First-principles data

Q: What does ωB97M-V//ωB97X-D3(BJ) give for the gas-phase dissociative ionization e⁻ + SiF(NMe2)3 → Si(NMe2)3 + F⁺ + 2 e⁻ (remark: not checked against measurements)?
A: The 0 K thermochemical threshold energy is 24.51 eV.

Task: estimate the CCSD(T)//ωB97X-D3(BJ) result for dissociative ionization of gaseous MoSF4 into MoSF3 + F⁺ + 2 e⁻ by electron impact (remark: not checked against measurements; some of this molecule's thresholds have a large triples correction).
Answer: 0 K thermochemical threshold energy 21.79 eV

Task: estimate the r2SCAN-D4//ωB97X-D3(BJ) result for the gas-phase dissociative ionization e⁻ + GaF3(NHMe2) → GaF3 + HNMe2⁺ + 2 e⁻ (remark: not checked against measurements).
Answer: 0 K thermochemical threshold energy 9.81 eV

Q: What does ωB97M-V//ωB97X-D3(BJ) give for the gas-phase dissociative ionization e⁻ + OsF5 → OsF4⁺ + F + 2 e⁻ (remark: not checked against measurements; a ground state's spin is unsure)?
A: The 0 K thermochemical threshold energy is 14.44 eV.

Q: What does B2GP-PLYP-D3(BJ)//ωB97X-D3(BJ) give for the gas-phase dissociative electron attachment e⁻ + CHFBrI → CHFI + Br⁻ (remark: not checked against measurements)?
A: The 0 K thermochemical threshold energy is -0.55 eV.

Task: estimate the r2SCAN-D4//ωB97X-D3(BJ) result for the gas-phase dissociative ionization e⁻ + Ta(OMe)2 → Ta(OMe)⁺ + OCH3 + 2 e⁻ (remark: not checked against measurements; a ground state's spin is unsure).
Answer: 0 K thermochemical threshold energy 11.76 eV

Task: estimate the ωB97M-V//ωB97X-D3(BJ) result for MnF⁺ formation from gas-phase MnOF (e⁻ + MnOF → MnF⁺ + O + 2e⁻) (remark: not checked against measurements; spin-contaminated).
Answer: 0 K thermochemical threshold energy 11.96 eV

Q: What does PBE0-D3(BJ)//ωB97X-D3(BJ) give for the gas-phase ion-pair formation e⁻ + InMe2Cl → InMeCl⁺ + CH3⁻ + e⁻ (remark: not checked against measurements)?
A: The 0 K thermochemical threshold energy is 9.57 eV.

Q: What does B2GP-PLYP-D3(BJ)//ωB97X-D3(BJ) give for dissociative ionization of gaseous GaFCl into GaF + Cl⁺ + 2 e⁻ by electron impact (remark: not checked against measurements)?
A: The 0 K thermochemical threshold energy is 14.74 eV.

Task: estimate the CCSD(T)//ωB97X-D3(BJ) result for dissociative ionization of gaseous SnH3Cl into SnH3 + Cl⁺ + 2 e⁻ by electron impact (remark: not checked against measurements).
Answer: 0 K thermochemical threshold energy 16.84 eV

Q: What does B2GP-PLYP-D3(BJ)//ωB97X-D3(BJ) give for the gas-phase ion-pair formation e⁻ + Mo(iPrCp)H → MoH⁺ + iPrCp⁻ + e⁻ (remark: not checked against measurements; a ground state's spin is unsure)?
A: The 0 K thermochemical threshold energy is 9.16 eV.

Task: estimate the PBE0-D3(BJ)//ωB97X-D3(BJ) result for the gas-phase dissociative electron attachment e⁻ + BMe2(SMe) → BMe(SMe) + CH3⁻ (remark: not checked against measurements).
Answer: 0 K thermochemical threshold energy 4.27 eV

Task: estimate the ωB97M-V//ωB97X-D3(BJ) result for the gas-phase dissociative ionization e⁻ + SiBrI3 → SiI3⁺ + Br + 2 e⁻ (remark: not checked against measurements).
Answer: 0 K thermochemical threshold energy 10.78 eV

Q: What does PBE0-D3(BJ)//ωB97X-D3(BJ) give for the gas-phase dissociative electron attachment e⁻ + GaMe2(NCO) → GaMe2 + NCO⁻ (remark: not checked against measurements)?
A: The 0 K thermochemical threshold energy is 1.21 eV.

Q: What does PBE0-D3(BJ)//ωB97X-D3(BJ) give for the gas-phase dissociative electron attachment e⁻ + Htfac → CH3C(O)CHCCF3⁻ + OH (parent molecule: trifluoroacetylacetone (enol)) (remark: not checked against measurements)?
A: The 0 K thermochemical threshold energy is 2.64 eV.

Q: What does PBE0-D3(BJ)//ωB97X-D3(BJ) give for MoF(g) + e⁻ → Mo⁻(g) + F(g) (remark: not checked against measurements)?
A: The 0 K thermochemical threshold energy is 4.32 eV.

Task: estimate the ωB97M-V//ωB97X-D3(BJ) result for the gas-phase dissociative electron attachment e⁻ + NbEtF4 → NbEtF3 + F⁻ (remark: not checked against measurements).
Answer: 0 K thermochemical threshold energy 1.98 eV

Q: What does B2GP-PLYP-D3(BJ)//ωB97X-D3(BJ) give for the gas-phase ion-pair formation e⁻ + WO2(OiPr)2 → WO2(OiPr)⁻ + OiPr⁺ (rearranged) + e⁻ (remark: not checked against measurements)?
A: The 0 K thermochemical threshold energy is 8.59 eV.

Q: What does ωB97M-V//ωB97X-D3(BJ) give for the gas-phase DEA channel CF3COOH + e⁻ → CF3CO⁻ + OH (parent molecule: trifluoroacetic acid) (remark: not checked against measurements)?
A: The 0 K thermochemical threshold energy is 3.07 eV.

Task: estimate the B2GP-PLYP-D3(BJ)//ωB97X-D3(BJ) result for the gas-phase dissociative ionization e⁻ + InMe(AsH3) → InMe⁺ + AsH3 + 2 e⁻ (remark: not checked against measurements).
Answer: 0 K thermochemical threshold energy 7.50 eV

Q: What does ωB97M-V//ωB97X-D3(BJ) give for the gas-phase dissociative electron attachment e⁻ + ReOF2 → ReOF + F⁻ (remark: not checked against measurements)?
A: The 0 K thermochemical threshold energy is 2.11 eV.

Q: What does PBE0-D3(BJ)//ωB97X-D3(BJ) give for the gas-phase dissociative electron attachment e⁻ + AuCl(PF3) → AuCl⁻ + PF3 (remark: not checked against measurements)?
A: The 0 K thermochemical threshold energy is 0.29 eV.

Task: estimate the B2GP-PLYP-D3(BJ)//ωB97X-D3(BJ) result for the gas-phase dissociative electron attachment e⁻ + AlH2(PH3) → AlH(PH3) + H⁻ (remark: not checked against measurements).
Answer: 0 K thermochemical threshold energy 1.86 eV

Task: estimate the CCSD(T)//ωB97X-D3(BJ) result for the gas-phase ion-pair formation e⁻ + AlCl(OiPr) → AlCl⁻ + OiPr⁺ (rearranged) + e⁻ (remark: not checked against measurements).
Answer: 0 K thermochemical threshold energy 8.44 eV

Q: What does r2SCAN-D4//ωB97X-D3(BJ) give for the gas-phase dissociative ionization e⁻ + Cu(allyl)2 → Cu(allyl) + allyl⁺ + 2 e⁻ (remark: not checked against measurements)?
A: The 0 K thermochemical threshold energy is 10.10 eV.

Q: What does ωB97M-V//ωB97X-D3(BJ) give for dissociative electron attachment to gas-phase ClF3 yielding F⁻ and ClF2 (remark: not checked against measurements)?
A: The 0 K thermochemical threshold energy is -1.32 eV.

Q: What does PBE0-D3(BJ)//ωB97X-D3(BJ) give for the gas-phase dissociative electron attachment e⁻ + In(allyl)Me2 → InMe2 + allyl⁻ (remark: not checked against measurements)?
A: The 0 K thermochemical threshold energy is 1.55 eV.

Task: estimate the PBE0-D3(BJ)//ωB97X-D3(BJ) result for the gas-phase EI fragmentation pathway MoBr(CO)2 + e⁻ → [MoBr(CO)]⁺ + CO + 2e⁻ (remark: not checked against measurements; a ground state's spin is unsure).
Answer: 0 K thermochemical threshold energy 9.45 eV

Task: estimate the B2GP-PLYP-D3(BJ)//ωB97X-D3(BJ) result for the gas-phase dissociative ionization e⁻ + LuF3 → LuF2 + F⁺ + 2 e⁻ (remark: not checked against measurements).
Answer: 0 K thermochemical threshold energy 23.78 eV

Q: What does r2SCAN-D4//ωB97X-D3(BJ) give for the gas-phase dissociative ionization e⁻ + WClBr4 → WClBr3 + Br⁺ + 2 e⁻ (remark: not checked against measurements)?
A: The 0 K thermochemical threshold energy is 14.03 eV.

Q: What does r2SCAN-D4//ωB97X-D3(BJ) give for the reaction C3F3(g) + e⁻ → CF2C(g) + CF⁻(g) (parent molecule: trifluoropropargyl radical) (remark: not checked against measurements)?
A: The 0 K thermochemical threshold energy is 5.16 eV.

Q: What does B2GP-PLYP-D3(BJ)//ωB97X-D3(BJ) give for the gas-phase ion-pair formation e⁻ + ReO2 → ReO⁺ + O⁻ + e⁻ (remark: not checked against measurements; a ground state's spin is unsure)?
A: The 0 K thermochemical threshold energy is 14.29 eV.